First-principles data

formula  case  functional  remark  alloy formation energy referenced to the corresponding PtTe2 and PtS2 sheets [meV per atom]
PtTeS  isolated sheet  DFT (PBEsol)  doubtful: it includes the strain energy of another functional's geometry  38.14